Computed values

* orthorhombic Ge2O8SiSn (Cmm2), (001)-plane biaxial strain: +1%: DFT (PBE) computed minimum vertical band gap 1.313 eV
* orthorhombic MoNiPt (Imm2): DFT (PBEsol) length of lattice vector a 2.696 angstrom, b-axis lattice constant 3.755 angstrom, cell parameter along the c axis 7.982 angstrom, density 14.37 g/cm^3, mean nearest-neighbor separation 2.620 angstrom, shortest Pt–neighbor distance in the first coordination shell 2.613 angstrom